Simulation summary

formula	case	method	remark	result
single Nb atom on freestanding pristine monolayer 1H-MoTe2	-	r2SCAN+rVV10	this method missed its lab check	binding energy at the global-minimum site with respect to the free atom, positive if bound 5.23 eV; energy relative to bulk Nb at its deepest site 1.54 eV
the reaction H2* + Cl* → HCl* + H* on Rh(111) precovered with 6.0 I per nm²	1.01 nm² cell	optB88-vdW//rev-vdW-DF2	the same calculation in rev-vdW-DF2 missed its lab check on clean surfaces' barriers; DFT didn't follow the whole path; it binds differently on the clean surface; the clean surface's value is doubtful	difference in gas-referenced transition-state energy between the covered and clean surfaces (covered − clean) 0.25 eV
HI on a (2×2)-O overlayer at hcp hollows on Ru(0001), θ_O = 1/4 ML	coverage 0.99 per nm², intact	rev-vdW-DF2	not checked against measurements; at best metastable, as a reacted form is lower in r2SCAN+rVV10	energy of adsorption, negative when adsorption is favorable -0.92 eV
TiO2:Zr (rutile, 1 Zr_Ti in 8 f.u.)	(110) film at -2% biaxial strain, space group Imm2	r2SCAN+rVV10	not checked against measurements; for one orientation of the dopants	calculated energy band gap 2.34 eV
amorphous multicomponent oxide with In, Ga and Zn cations in a mole ratio of 3:1:2	O atom (neighbours Ga at 1.84 Å (which has 4 O), In at 2.08 Å (5 O), In at 2.23 Å (6 O); 3.3 Å from the defect) at an O vacancy holding one H (charge 0; as H on metal; the missing O was bonded to 2 In, 1 Ga and 1 Zn; nearest metals Zn at 1.9 Å, Ga at 2.0 Å, In at 2.1 Å, In at 2.2 Å and Ga at 3.7 Å)	LAK on r2SCAN geometries	a learned potential made the glass; it may ionize in a larger cell; this form is never the stable one in HSE06	l = 0 component of the spin population in the atom's PAW augmentation sphere 0.006 electrons; p component of the local spin magnetization in the PAW sphere 0.035 electrons
Laves phase KBi2	r2SCAN structure	r2SCAN + SOC	without dispersion, so weakly bound layers or chains may lie too far apart	average Fermi velocity 9.35 ×10⁵ m/s
SiO2(101) surface (α-cristobalite) bearing 4.9 OH/nm² as single silanols	reaction Mg-O-H* + HfCl4 → Mg-O-HfCl3* + HCl (next cycle's ligand exchange; following O-H* + MgCp2 → O-Mg(C5H5)* + CpH and then O-Mg(C5H5)* + H2O → O-Mg(OH)* + CpH; the grafted Mg is bonded to two O and one OH of the surface), 1.63 nm² cell	ωB97M-V//r2SCAN+rVV10	not checked against measurements; other bonds change too; the reference surface relaxed to a lower form	adsorption energy of the reactant before it reacts (negative values mean binding) -2.36 eV; reaction energy after desorption of the gaseous product, relative to the separated reactants -0.14 eV; energy of the adsorbed products relative to the separated reactants, before desorption -0.53 eV; desorption energy E_des (gaseous product) 0.39 eV
amorphous TiO2 with 4.1 OH/nm²	bis(cyclopentadienyl)dimethylhafnium adsorbed, 1.46 nm² cell	optB88-vdW//r2SCAN+rVV10	not checked against measurements; one patch of a glass that a learned potential made	molecular adsorption energy, E(surface + molecule) − E(surface) − E(molecule) -1.25 eV